With WC, we obtain for neutral interstitial P (P_i) in enargite-type Cu3PS4 (32-atom cell, from the pure elements) (remark: doubtful: it includes the strain energy of another functional's geometry) a formation energy of 1.74 eV.
Calculations on ordered In0.5Ga0.25Al0.25N [Pm, monoclinic] with PET-OMAD-S (machine-learned potential) yield a formation energy of -0.50 eV per atom.